Task: estimate the r2SCAN+SOC result for Ag₈Al (#139) (biaxial ε∥ = +1.5%, (110) plane).
Answer: calculated band gap Eg 0.00 eV

Q: What does HSE12 give for Mg₂SiS₄ (#227)?
A: The calculated band gap Eg is 2.56 eV.

Task: estimate the LDA+SOC result for VAl₂ (#191).
Answer: calculated band gap Eg 0.00 eV

Q: What does r2SCAN+D3(BJ) give for RbKTl₂S₂ (#6)?
A: The calculated band gap Eg is 1.93 eV.

Q: What does DSH give for PbCu2SiSe2Te2 (C2)?
A: The calculated band gap Eg is 1.73 eV.

Task: estimate the r2SCAN result for D0a TiCu₃ (-2% [010] uniaxial strain).
Answer: calculated band gap Eg 0.00 eV

Q: What does r2SCAN give for Mg₂CdZn₃Te₆ (#156) ((0001) biaxial strain, ε∥ = +2.4%, ε⊥ = 0)?
A: The calculated band gap Eg is 1.51 eV.

Q: What does PBEsol give for VPt₂Ga (#225)?
A: The calculated band gap Eg is 0.00 eV.